* beryllium cadmium oxide BeCdO₂ (space group I4̄2d): PET-OMat-S (machine-learned potential) average volume per atom 11 Å^3/atom
* intermetallic PtAg₆ (space group I4/mmm), on the lattice of NiAg6: HISS calculated energy band gap 0.0 eV
* calcium gold gallium germanide Ca₂Au₄GaGe₃ (space group P4̄m2), at 2 GPa: AM05 average volume per atom 20 Å^3/atom
* strontium manganese niobium oxide Sr₂MnNbO₆ (space group I4/m): AM05 (remark: doubtful: it includes the strain energy of another functional's geometry) energy difference ΔE with respect to the Fm3̄m phase -9.42 meV atom⁻¹